{"compound": "CH3C(N)NCH2 on Cu(111)", "method": "rev-vdW-DF2", "net Bader charge on the adsorbate [e]": -0.61, "work function change on adsorption (one adsorbate per 0.9 nm²) [eV]": -1.29, "highest harmonic wavenumber of the adsorbate [cm-1]": 3108}
{"compound": "AlMe3 adsorbed on a free monolayer of MoS2, with one top S in 16 missing", "system": "coverage 0.72 per nm², intact", "method": "r2SCAN+rVV10", "net Bader charge on the adsorbate [e]": 0.03, "vacuum level shift on adsorption [eV]": 0.23}
{"compound": "SiMe3(NHSiMe3) adsorbed on bare Si0.5Ge0.5(100), with buckled dimers (p(2×2))", "system": "coverage 0.82 per nm², intact", "method": "r2SCAN+rVV10", "remark": "one random arrangement of the alloy", "net Bader charge on the adsorbate [e]": -0.07, "vacuum level shift on adsorption [eV]": -1.39}
{"compound": "atomic H adsorbed on Ni/Si-terminated NiSi(111)", "method": "rev-vdW-DF2", "net Bader charge on the adsorbate [e]": -0.62, "work function change on adsorption (one adsorbate per 1.16 nm²) [eV]": -0.01, "highest harmonic wavenumber of the adsorbate [cm-1]": 2036}
{"compound": "HfBr/HfSi(210) (Si termination, lattice parameters b < c < a)", "method": "rev-vdW-DF2", "net Bader charge on the adsorbate [e]": 0.27, "work function change on adsorption (one adsorbate per 1.07 nm²) [eV]": -0.30, "highest harmonic wavenumber of the adsorbate [cm-1]": 198}
{"compound": "RhF on I-precovered Rh(111) (4.0 I/nm²)", "system": "1.01 nm² cell", "method": "rev-vdW-DF2", "net Bader charge on the adsorbate [e]": -0.24, "work function change on adsorption [eV]": 0.54, "highest harmonic wavenumber of the adsorbate [cm-1]": 527}
{"compound": "(3-aminopropyl)triethoxysilane adsorbed on amorphous SiO2 with 4.1 OH per nm²", "system": "coverage 0.69 per nm², intact", "method": "r2SCAN+rVV10", "remark": "one small patch, and a learned potential made the glass; the surface is metastable, as it has a lower form", "net Bader charge on the adsorbate [e]": 0.17, "vacuum level shift on adsorption [eV]": -0.94}
{"compound": "CH3N(CH3)CH2C on Al/Ni-terminated NiAl(110)", "method": "rev-vdW-DF2", "net Bader charge on the adsorbate [e]": -1.45, "work function change on adsorption (one adsorbate per 0.94 nm²) [eV]": -1.15, "highest harmonic wavenumber of the adsorbate [cm-1]": 3014}
{"compound": "CCHO on Ir(211)", "method": "rev-vdW-DF2", "net Bader charge on the adsorbate [e]": -0.57, "work function change on adsorption (one adsorbate per 1.09 nm²) [eV]": -0.27, "highest harmonic wavenumber of the adsorbate [cm-1]": 2969}
{"compound": "MoN on Mo(110)", "method": "rev-vdW-DF2", "net Bader charge on the adsorbate [e]": -0.95, "work function change on adsorption (one adsorbate per 1.12 nm²) [eV]": -0.38, "highest harmonic wavenumber of the adsorbate [cm-1]": 503}
{"compound": "Ta(NH2)F2 adsorbed on N-terminated ε-TaN(10-11)", "method": "rev-vdW-DF2", "net Bader charge on the adsorbate [e]": 0.15, "work function change on adsorption (one adsorbate per 1.12 nm²) [eV]": 0.14, "highest harmonic wavenumber of the adsorbate [cm-1]": 3442}
{"compound": "RuO adsorbed on Ru(10-11)", "method": "rev-vdW-DF2", "net Bader charge on the adsorbate [e]": -0.58, "work function change on adsorption (one adsorbate per 0.93 nm²) [eV]": -0.14, "highest harmonic wavenumber of the adsorbate [cm-1]": 535}
{"compound": "adsorbed COOH on Si-terminated C54-TiSi2(111)", "method": "rev-vdW-DF2", "net Bader charge on the adsorbate [e]": -0.87, "work function change on adsorption (one adsorbate per 1.36 nm²) [eV]": 0.07, "highest harmonic wavenumber of the adsorbate [cm-1]": 3580}
{"compound": "MoH(NH3)Cp2 adsorbed on Mo/N-terminated β-Mo2N(001)", "method": "rev-vdW-DF2", "net Bader charge on the adsorbate [e]": -1.60, "work function change on adsorption (one adsorbate per 1.62 nm²) [eV]": -1.09, "highest harmonic wavenumber of the adsorbate [cm-1]": 3450}
{"compound": "octafluorocyclobutane adsorbed on bare monoclinic HfO2(-111)", "system": "coverage 0.76 per nm², intact", "method": "r2SCAN+rVV10", "net Bader charge on the adsorbate [e]": -0.04, "vacuum level shift on adsorption [eV]": -0.36}
{"compound": "CF3 on bare CoSi2(111) terminated by a Si-Co-Si trilayer", "system": "coverage 0.91 per nm², intact", "method": "r2SCAN+rVV10", "remark": "at best metastable, as a reacted form is lower in r2SCAN+rVV10", "net Bader charge on the adsorbate [e]": -0.74, "work function change on adsorption [eV]": 0.28, "magnitude of the adsorbate's Hirshfeld spin moment [μB]": 0.00}